DFT results

We ran DFT-PBEsol on Mn8C3N (space group C2/m) and found that its ΔE_mix vs. Pnnm Mn2N and Pnnm Mn2C is -7.074 meV atom⁻¹, its Poisson's ratio (Hill) is 0.262, its aggregate compressional wave velocity VP is 6.994 km/s, its isotropic aggregate VS is 3.973 km/s and its θD from elastic constants is 624.7 K.
When Mn4CN (space group Fdd2) is calculated with DFT-PBEsol, the ΔE_mix vs. Pnnm Mn2N and Pnnm Mn2C is -8.713 meV atom⁻¹, the Poisson's ratio (Hill) is 0.274, the aggregate compressional wave velocity VP is 7.165 km/s, the isotropic aggregate VS is 4.000 km/s and the θD from elastic constants is 629.9 K.